Computed values

formula	space group	case	theory	remark	result
niobium-doped R3m InGaZnO₄ with a dopant concentration of 1.4×10²¹ cm⁻³ (11.1% of the gallium sites)	-	non-SOC calculation, crystal with distinct Ga and Zn layers, ordered array of charge-neutral dopants, local symmetry Cs, undoped lattice constants from r2SCAN	TASK on r2SCAN geometries	not checked against measurements; another form is close in energy, and other methods may prefer it	Fermi energy measured from the bottom of the conduction band in the dopant-free host with as many added electrons and a uniform neutralizing background 1.261 eV
Mo(O₂CH)₂ + O₂CH dissociation channel of the isolated Mo(O₂CH)₃ molecule	-	-	r2SCAN-D4//ωB97X-D3(BJ)	not checked against measurements	bond dissociation energy at 0 K 3.99 eV
clean (001) surface of C54-TiSi₂	-	tricarbonyl(trimethylenemethane)ruthenium adsorbed on a full inhibitor layer of butanal (bound by butanal → C4H7O* + H*; 3.8 per nm²), 10 Pa gas pressure, 1.57 nm² cell	transition-state theory on optB88-vdW//r2SCAN+rVV10	not checked against measurements; the inhibitors move aside, over an unknown barrier; the slab has a lower form; with estimated vibrations	log10 of the fractional coverage of physisorbed or chemisorbed intact molecules in equilibrium with the gas at 250 °C, not counting reactions -5.8
monoclinic indium gallium zinc oxide InGaZnO₄	P2/m	Naᵢ, ordered cations, minimum-energy point on the diffusion path	r2SCAN	a rival form or path lies close; not checked against measurements	relaxation volume in charge state +1 with the Fermi level at the valence band maximum 10.7 Å3; charge-state +1 relaxation volume, Fermi level pinned to the conduction band edge 13.8 Å3
dissociation of adsorbed CH₃C(C)CH into adsorbed CH₃CC and CH on the Si-terminated Mo₃Si(110) surface	-	-	harmonic transition-state theory on r2SCAN+rVV10//rev-vdW-DF2	the same calculation in rev-vdW-DF2 missed its lab check on barriers	log10 k_fwd (s⁻¹) at 200 °C -4.0; log10 k_fwd (s⁻¹) at 300 °C -0.9; log10 k_fwd (s⁻¹) at 400 °C 1.3; log₁₀(k_−1/s⁻¹), reverse step, per site with θ = 1 for each reacting adsorbate, T = 300 °C 7.8
amorphous In-Ga oxide (In:Ga = 1:5)	-	O atom (bonded to 3 Ga; 2.83 Å from the defect) at an O vacancy holding one H (charge -1; as H on metal; the missing O was bonded to 3 Ga; nearest metals Ga at 1.8 Å, Ga at 1.9 Å, Ga at 2.2 Å, Ga at 3.3 Å and Ga at 3.9 Å)	r2SCAN	such values missed their lab check; a learned potential made the glass; metals trap two of the electrons, and in HSE06 such forms are almost never as stable as charge +1	C_Q(¹⁷O) 4.30 MHz; electric-field-gradient (EFG) asymmetry η 0.37
GdScO₃ perovskite	-	(001)-oriented film under -2% biaxial strain, space group P21/m, pseudocubic axes with a ≤ b, single domain, 0 K, constant strain	LDA	not checked against measurements	lowest principal static dielectric constant 19.4; middle eigenvalue of ε_static 25.9; max. principal static k-value 27.3
aqueous conversion of [WO2(C4H4O6)(OH)]⁻ (distorted octahedral, singlet, ligand bound by 1 alcohol O and 2 carboxyl O, protonated at alcohol O and carboxyl O) to [WO2(C4H4O6)(OH)]⁻ (trigonal bipyramidal, singlet, ligand bound by 1 alcohol O and 1 carboxyl O, protonated at alcohol O and carboxyl O)	-	ligand, in any protonation state: L-tartrate	PBE0-D3(BJ)/SMD//B3LYP-D4 with no outer waters	not checked against measurements	standard Gibbs energy change at 25 °C -1.5 kJ/mol
orthorhombic hafnium silicide HfSi	Pnma	hop of a host Si atom into an adjacent Si vacancy, jump vector (0, 1, 0) in fractional coordinates, jump length 3.77 Å	r2SCAN	not checked against measurements	migration energy Em 4.97 eV
the gas-phase reaction ZrCp2Me2 + H2O → ZrCp2Me(OH) + CH4	-	-	transition-state theory on PBE0-D3(BJ)	not checked against measurements; the barrier from the reactants' complex may be much higher	log10(k_obs/s⁻¹) under pseudo-first-order conditions, 100 Pa co-reactant, 200 °C -0.8; log10(k_obs/s⁻¹) under pseudo-first-order conditions, 100 Pa co-reactant, 300 °C -0.4; log10(k_obs/s⁻¹) under pseudo-first-order conditions, 100 Pa co-reactant, 400 °C -0.1
4H-SiC(0001) surface with each topmost Si atom terminated by one H atom	-	etch step (*C)2SiF2 + HF(g) → (*C)SiF3 + *CH (HF breaking the Si-C back bond; once the site has reacted with 1 HF), 0.98 nm² slab model	HSE06-D3(BJ)//r2SCAN+rVV10	r2SCAN+rVV10 missed its lab check on barriers; on the hexagonally stacked one of this polytype's two terraces; other bonds change too	Ea,rev 2.78 eV
COOH* → CO* + OH* on Ni-terminated δ-Ni₂Si(100) (b < a < c)	-	-	optB88-vdW//rev-vdW-DF2	not checked against measurements	reaction energy at infinite separation of the adsorbed species -1.02 eV
bare cubic TaN(100), distorted	-	O atom (in OH; bonded to H, and to Ta of the surface) of reacted acetylacetone (enol) (split into C5H7O (on Ta) and OH (on Ta)), coverage 0.65 per nm²	PBEsol ΔSCF on r2SCAN+rVV10 geometries	not checked against measurements; the thin slab distorts; the surface is metastable, as it has a lower form; the slab is probably too thin, so it may be 0.4 eV off; other products may be lower	core-level O 1s binding-energy shift (relative to O bonded to H and C in gaseous Hacac, after adding the adsorbate-free surface's work function) -4.04 eV
the gas-phase dissociation CF3OO → CF3 + O2	-	parent molecule: trifluoromethylperoxyl radical	ωB97M-V//ωB97X-D3(BJ)	not checked against measurements	bond dissociation energy at 0 K 1.72 eV
an isolated pair of neutral He and Te atoms	-	lowest electronic state found, relative to the separate atoms	scalar-relativistic PBE0	not checked against measurements	pair interaction energy at an interatomic distance of 0.35 Å 624.3 eV; pair interaction energy at an interatomic distance of 0.4 Å 444.8 eV; pair interaction energy at an interatomic distance of 0.45 Å 327.2 eV; pair interaction energy at an interatomic distance of 0.5 Å 247.5 eV; pair interaction energy at an interatomic distance of 0.6 Å 149.5 eV; pair interaction energy at an interatomic distance of 0.7 Å 92.82 eV
Si cluster model SiH₂(OH)-SiH₂OH undergoing Si-Si oxidation by aqueous peroxyacetic acid	-	with 3 extra water molecules treated explicitly, 1 mol L⁻¹ etchant, oxidation via a multistep mechanism	ωB97M-V/SMD//B3LYP-D4	this method missed its lab check	electronic energy of the reactant complex relative to the isolated reactants -41.9 kJ/mol; TS1 electronic energy relative to infinitely separated reactants (Si-O bond forming, 2 H transfers) 7.6 kJ/mol; electronic energy of INT (adduct) relative to infinitely separated reactants -3.7 kJ/mol; electronic energy of the second transition state relative to the separated reactants (Si-O forms, Si-Si breaks and O-O breaks) 5.7 kJ/mol; electronic energy change from the isolated reactants to the product complex -632.4 kJ/mol
the gas-phase reaction tmeda → CH3N(CH3)CHCH2 + HN(CH3)2	-	tmeda: tetramethylethylenediamine	rev-vdW-DF2//PBE0-D3(BJ)	not checked against measurements	reaction enthalpy at 298 K 45.2 kJ/mol
tetragonal CuAl₂ intermetallic	I4/mcm	free-standing [100] NW (diameter 1.48 nm), modeled as a periodic Al₄₈Cu₂₄ cell of 72 atoms	RPBE on rescaled r2SCAN geometries	partly reconstructed from the ideal cut	DOS at EF 0.278 states/(eV atom)
atomic O on C-precovered Ru(0001) (3.9 C/nm²)	-	lateral cell area: 1.02 nm²	r2SCAN+rVV10//rev-vdW-DF2	the same calculation in rev-vdW-DF2 missed its lab check on clean surfaces; the layer rearranges into a higher form than its reference, and a lower one may exist; the search may have missed a lower arrangement of the layer	formation energy with H₂O(g) and H₂(g) as reference states 0.14 eV; change in adsorption energy relative to the clean surface (positive = weaker binding) 0.86 eV
SiClOC(CH₃)(CHC(CH₃)(O))/NiSi(111) (Ni/Si termination)	-	-	r2SCAN+rVV10//rev-vdW-DF2	the same calculation in rev-vdW-DF2 missed its lab check	formation energy against CH₄(g), H₂O(g), SiH₄(g), HCl(g) and H₂(g) 2.00 eV
gas-phase dissociation Sn(NEtMe) → Sn + NEtMe	-	-	PBE0-D3(BJ)//ωB97X-D3(BJ)	not checked against measurements; an atom's spin-orbit lowering may be too small	bond dissociation energy at 0 K 2.42 eV
baddeleyite-type HfO₂	-	Hfᵢ, total magnetization (μB): 0 for q = +4, 1 for q = +3	DD-r2SCAN + one-dimensional multiphonon theory with HSE06 coupling	an unsure charge correction; from an extrapolated curve; other routes probably dominate; such values missed their lab check badly, and real capture can be far faster	direct NMP electron capture cross section, 300 K, charge state +4 1.4e-23 cm²
amorphous indium zinc oxide with an atomic In:Zn ratio of 1:2	-	In atom (neighbours O at 2.08, 2.09, 2.22 and 2.27 Å; nearest metal Zn at 2.97 Å; 1.92 Å from the defect) with the most spin in its sphere at an O vacancy holding one H (charge 0; as H on metal; the missing O was bonded to 1 In and 3 Zn; nearest metals In at 1.9 Å, Zn at 1.9 Å, In at 2.4 Å, In at 2.6 Å and Zn at 3.2 Å)	HSE06 on r2SCAN geometries	a learned potential made the glass; it may ionize in a larger cell; this form is never the stable one in HSE06	local s spin magnetization inside the PAW sphere 0.071 electrons; α minus β p-electron population in the atom's PAW sphere 0.044 electrons; d component of the site-projected spin magnetisation (PAW sphere) 0.008 electrons
amorphous oxide with a metal composition of In:Ga:Zn = 4:2:3	-	O atom (bonded to 2 Ga and 2 Zn; 3.75 Å from the defect) at an O vacancy (charge +2; the missing O was bonded to 2 In, 1 Ga and 1 Zn; nearest metals Ga at 2.0 Å, In at 2.1 Å, In at 2.5 Å, Zn at 2.6 Å and Zn at 3.2 Å)	r2SCAN	such values missed their lab check; a learned potential made the glass	C_Q(¹⁷O) -2.54 MHz; electric-field-gradient (EFG) asymmetry η 0.65